Task: estimate the PBEsol+DMFT result for Y2TaCo2 (space group Immm).
Answer: max. long-lived d moment (PM state) 0.140 μB, max. d-shell μ_inst 1.436 μB and quasiparticle mass enhancement factor m*/m_b 1.188

Q: What does PBEsol+DMFT give for Fe₆Pd₅Ni (space group No. 71)?
A: The max. long-lived d moment (PM state) is 2.718 μB and the max. d-shell μ_inst is 2.879 μB.

Q: What does PBEsol+DMFT give for CaNiO₃ (space group No. 221)?
A: The max. long-lived d moment (PM state) is 0.084 μB, the max. d-shell μ_inst is 1.194 μB and the quasiparticle mass enhancement factor m*/m_b is 1.092.

Q: What does PBEsol+DMFT give for 2H-CuAlO2 (space group P63/mmc)?
A: The max. long-lived d moment (PM state) is 0.000 μB and the max. d-shell μ_inst is 0.363 μB.